DFT results

| formula | symmetry | system | method | DOS within ~0.4 eV of E_F [states/eV per atom] |
|---|---|---|---|---|
| Zr3Co2In3 | P31m, no. 157 | In_Co^{0} center, 24-atom supercell | r2SCAN+rVV10 | 0.509 |